Computed values

* CsSr2PuCl8 (Pmmm, No. 47): r2SCAN+rVV10 density-of-states mass of conduction electrons 11 m_e, NC (300 K) 8.5e+20 per cm³, energy offset of the next same-spin conduction band 0.00 eV, spin splitting between the conduction band edges 1.66 eV, hole mass 12 m_e, hole density-of-states effective mass 8.3 m_e
* Ag3Rh2NpS6 (C2/m, No. 12): r2SCAN shifted to the HSE06 gap long-wavelength refractive index 3.86, electronic dielectric constant 14.9, refractive index at 589 nm 3.73, birefringence Δn at long wavelengths 0.464, birefringence value (Δn) at λ = 589 nm 0.334, absorption threshold for vertical transitions at α = 1 μm⁻¹ 1.13 eV
* Ti3Mn3GeSi2 (P-62m, No. 189): r2SCAN titanium site moment -0.59 Bohr magnetons, manganese site moment 3.24 Bohr magnetons, germanium site moment -0.09 Bohr magnetons
* GaCr3Te6 (P3m1, No. 156): r2SCAN+rVV10 (remark: metallic, and in good metals electrons carry most of the heat) ratio of bulk modulus to shear modulus 2.38, speed of sound (longitudinal) 3.45 km/s, shear-wave speed cs 1.79 km/s, mean sound velocity vm 2.01 km/s, ΘD 199 K, minimum phonon thermal conductivity 0.43 W m⁻¹ K⁻¹